According to ωB97X-D3(BJ), gaseous Fe(C6H6)(C4H6)⁺ (doublet, cation of: (benzene)(butadiene)iron) has a Hirshfeld charge q(Fe) of 0.16 e, a Hirshfeld charge on the benzene ligand of 0.57 e, a Hirshfeld charge on the butadiene ligand of 0.27 e, an unpaired spin population on iron from Hirshfeld analysis of 1.03, a Hirshfeld spin population on the benzene ligand of 0.00 and a Hirshfeld spin population on the butadiene ligand of -0.03.